{"formula": "Mo(NMe2)4 adsorbed on Mo(110), with half a layer of O in threefold hollows (2×1)", "case": "0.89 intact molecules per nm²", "xc": "r2SCAN+rVV10", "shortest interfacial N-Mo bond, adsorbate N to substrate Mo [Å]": 2.34, "shortest interfacial Mo-O bond, adsorbate Mo to substrate O [Å]": 2.14, "largest Mo-N bond length change upon adsorption [Å]": 0.236, "largest C-N bond length change upon adsorption [Å]": 0.023}